First-principles data

## BaPtZn [Pnma]
r2SCAN results
mean Bader charge (Ba): 1.24 e
mean Bader charge (Pt): -1.41 e
mean Bader charge (Zn): 0.17 e